Simulation summary

[PET-MAD-S 1.6 (machine-learned potential)] monoclinic Ge2Sc2Se2Te3 (Cm), (010) slab, 8.5 Å film: surface energy = 0.24 J/m2
[GGA-PBEsol] MnP-type NiSi (Pnma), (001) slab, 11.0 Å film: density of states within about 0.2 eV of the Fermi level = 0.386 states/eV per atom